DFT results

Crystal  Space group  System  Theory  Remark  Result
Rh  Fm-3m  free-standing 0.94 nm thick (110) film, 7 atomic layers  r2SCAN meta-GGA  magnetic here, unlike the bulk, perhaps spuriously; functionals differ widely on its moments; another spin state competes  maximum atomic magnetic moment 0.92 Bohr magnetons; algebraically smallest magnetic moment on any atom (largest moment defined as positive) 0.11 Bohr magnetons; net total of the atom-resolved magnetic moments (7-atom cell) 3.52 Bohr magnetons
(2×1)-reconstructed Si0.5Ge0.5(100) surface with each dimer atom terminated by one hydrogen atom  -  etch step (*Si)2(*SiH)Ge(OH) + H2O(g) → (*Si)2Ge(OH)2 + *SiH2 (H2O breaking the Ge-Si dimer bond), Ge site with initial bond lengths Ge-O 1.81 Å and Ge-Si 2.40, 2.42, 2.46 Å, breaking the 2.46 Å bond, 1.22 nm² cell  r2SCAN+rVV10  one random arrangement of the alloy; so low a frequency is only rough  TS imaginary frequency (lower bound) 163 cm^-1
nickel monosilicide  Pnma  freestanding [001]-oriented nanowire, 0.74 nm in diameter,, 20 atoms per unit cell, composition Ni10Si10  PBEsol on rescaled r2SCAN geometries  this method missed its lab check on elements' work functions; partly reconstructed from the ideal cut  work function Φ 4.66 eV
amorphous SiO2 with 4.1 OH per nm²  -  reaction O-H* + Zr(NMe2)4 → O-Zr(NMe2)3* + HNMe2 (Zr(NMe2)4 = tetrakis(dimethylamido)zirconium) at a full inhibitor layer of bis(dimethylamino)dimethylsilane (bound by SiMe2(NMe2)2 + H* → SiC4H12N* + C2H7N; 2.1 per nm²), less one molecule per cell,, 1.45 nm² cell, gas at 10 Pa  transition-state theory on ωB97M-V//r2SCAN+rVV10  not checked against measurements; an upper limit; one patch of a glass that a learned potential made; the reference layer relaxed to a lower form; the slab has a lower form; with estimated vibrations  Arrhenius activation energy for product desorption into the gas phase at 250 °C 0.66 eV; log10(k_des/s⁻¹) of the gaseous product at 250 °C 11.0; log10 of the reaction probability per impingement at T = 250 °C 0.0